Task: estimate the WC result for Sn4Sr3Sb (I4/mcm).
Answer: density of states within about 0.4 eV of the Fermi energy 0.490 states/eV per atom

Q: What does r2SCAN+D3(BJ)-ATM give for MgCdZn2Te4 (R3m)?
A: The conduction-band effective mass is 0.12 m_e.

Task: estimate the r²SCAN result for the neutral C interstitial in Cu2TiGe (P4/mmm) (32-atom cell, from the pure elements).
Answer: E_form 0.2 eV

Task: estimate the rVV10 result for MoZrTi2Se6S2 (C2).
Answer: average volume per atom 22 Å3/atom

Task: estimate the GGA-PBEsol result for Pt7Ti (I4/mmm).
Answer: density of states within about 0.2 eV of the Fermi energy 0.875 states/eV per atom, G_VRH 94.83 GPa, Hill-averaged Young's modulus 255.2 GPa, single-crystal elastic constant C11 364.3 GPa, single-crystal elastic constant C12 242.6 GPa and single-crystal elastic constant C13 222.3 GPa

Task: estimate the r²SCAN result for substitutional Ga on the Si site (9-fold site) in hexagonal RuScSi (1 in 9).
Answer: a-axis lattice constant 6.926 Å, cell length c 3.346 Å, average nearest-neighbor distance at the 9-coordinate dopant site 2.700 Å and relative change in volume per atom 0.573 %

Task: estimate the r²SCAN result for substitutional Re on the Nb site in L12 Ir3Nb (1 in 8).
Answer: density of states within about 0.4 eV of the Fermi energy 0.432 states/eV per atom

Task: estimate the HSE result for the Cu3SrGe2 (1 0 0) surface (C2/m) (7.1 Å film).
Answer: E_vac − EF 3.7 eV

Task: estimate the PBEsol+DMFT result for NiIn7Se8 (Cm) (middle pair).
Answer: largest persistent d-electron local moment in the paramagnet 0.163 μB and maximum short-time (τ = 0) d-shell moment 0.992 μB

Q: What does MACE-MPA-0 (machine-learned potential) give for CoPt (P-3m1)?
A: The bulk modulus B is 221 GPa.

Q: What does r²SCAN give for CuBa2N2 (I4/mmm)?
A: The density of states within about 0.4 eV of the Fermi energy is 0.584 states/eV per atom.

Task: estimate the GGA-PBEsol result for the In2Mg3Ca3 (10-10) surface (P-62m) (6.9 Å film).
Answer: E_vac − EF 3.1 eV

Q: What does HSE give for a neutral H interstitial in RbScCr2O8 (C2/m) (48-atom cell) (remark: doubtful)?
A: The calculated largest eigenvalue gap in the neighborhood of the Fermi level is 2.400 eV.

Task: estimate the vdW-DF2 result for the (001) surface of Cs2PuO2Cl4 (C2/m) (11.8 Å film).
Answer: net magnetic moment μ 0.2 μ_B/atom

Q: What does SevenNet-l3i5 (machine-learned potential) give for a neutral Se-on-Te antisite defect (site 4 of 4) in Zn2Hg3SeTe4 (Imm2) (30-atom cell, from the pure elements)?
A: The E_form is -0.2 eV.

Task: estimate the HSE result for the NiRhLaSi2 (1 0 0) surface (P4/nmm) (6.1 Å film) (remark: doubtful: it includes the strain energy of another functional's geometry).
Answer: surface formation energy 1.7 J/m2

Task: estimate the r²SCAN result for GaAlPSb (Pm).
Answer: a-axis lattice constant 7.117 Å, b-axis length 4.107 Å and cell length c 10.06 Å

Q: What does HISS+SOC give for BiCaBS4 (P-1)?
A: The calculated largest eigenvalue gap in the neighborhood of the Fermi level is 2.684 eV and the calculated energy gap between occupied and unoccupied states is 2.684 eV.

Task: estimate the vdW-DF2 result for the PdRh2La2 (1 0 0) surface (Immm) (4.6 Å film).
Answer: E_vac − EF 3.5 eV

Task: estimate the v2-sregTM result for the RhCaSb2 (1 0 0) surface (P4/nmm) (8.6 Å film) (remark: doubtful).
Answer: density of states within about 0.2 eV of the Fermi energy 0.293 states/eV per atom

Q: What does GGA-PBEsol give for substitutional Al on the Pt site in PdPt2RhSc4 (R-3m) (1 in 8)?
A: The ΔE_sub is 1.6 eV.

Q: What does GGA-PBEsol give for a neutral missing Se atom (site 2 of 2) in AlLiSe2 (Pna2_1) (32-atom cell, from the pure elements)?
A: The E_form is 3.2 eV.

Q: What does HSE give for the (1 1 0) surface of lautite (CuAsS) (Pnma) (7.1 Å film) (remark: doubtful)?
A: The calculated minimum direct energy gap is 0.375 eV.

Task: estimate the rVV10 result for Ge2Sn2Se3Te (Amm2).
Answer: hole eff. mass (directional harmonic avg.) 0.138 m_e